antiperovskite Lu₃InN (spin-orbit: if heavy) was studied in the Boltzmann equation for a metal (r2SCAN, scaled by Ziman's formula, with PBEsol's spin-orbit correction), where its phonon-limited resistivity at 77 K from the Ziman formula (r2SCAN, including any spin-orbit correction) equals 3.83 micro-ohm cm.
a ZnAl₂SnSb₄(116) slab (space group I4̄2m, #121) was studied in r²SCAN, where its γ_surf equals 0.66 J/m².
In experiments on Bi2MoO6 (Pca21), the density is 8.26 g/cm³ (γ, koechlinite, pycnometry). gamma-Bi₂MoO₆ was studied in GGA-PBEsol, where its crystal density equals 8.24 g/cc.
Within r²SCAN, ZrCo2H4 (space group Fd-3m) is found to have a maximum on-site magnetic moment of 0.85 μ_B, a Js of 0.44 T, an absolute spin polarisation at the Fermi level of 100 % and an energy by which FM order is favored over the best competing order of 72 meV per magnetic atom.
γ-GaSe (space group R3m, #160) was studied in ensemble Monte Carlo (on r2SCAN's valleys corrected by HSE06), where its electron drift velocity vd at E = 100 kV/cm equals 0.68 10⁷ cm/s.
Within r²SCAN, Al₄Si₃O₁₂ (space group I4̄2d, #122) is found to have an E_form of -3.16 eV atom⁻¹.
Within r²SCAN, Ti₃NiPd₂O (space group Fd3̄m, #227) is found to have a root-mean-square band velocity at EF of 2.18 10⁵ m/s, a plasma frequency along the a axis of 2.50 eV, a b-axis plasma energy ħω_p of 2.50 eV and an ωp,c of 2.50 eV.
Cu2MgO4 (space group I41/amd) was studied in AMSET without the carriers' screening of phonons (r2SCAN's bands fitted to HSE06's, with spin-orbit coupling), where its ratio of POP to total scattering rate for electrons in the pristine crystal at T = 600 K equals 97 %, its n-type power factor anisotropy at 600 K (AMSET, best-axis peak over worst-axis value at the same doping) equals 297.4, its maximum n-type power factor along the best axis at 600 K (AMSET) equals 23.7 μW/(cm K²), its n-type electrical conductivity from AMSET at a carrier density of 10¹⁹ cm⁻³ and T = 600 K equals 7 S/cm and its AMSET-calculated mobility at 600 K for an electron concentration of 10¹⁹ cm⁻³ equals 5 cm² V⁻¹ s⁻¹.
Within r²SCAN, KTlTa₂O₆ (space group Fm3̄m, #225) is found to have an E_form of -2.65 eV atom⁻¹.
Within r2SCANh, chalcopyrite TlAgS₂ is found to have an E_form of -0.25 eV atom⁻¹.
Within r²SCAN, a Zr₄CN₃(101̄1) slab (space group P3̄m1, #164) is found to have a γ_surf of 2.21 J/m².
Bi₃W₄P₃S₈ (space group P3, #143) was studied in r2SCAN+rVV10, where its E_form equals -0.51 eV atom⁻¹.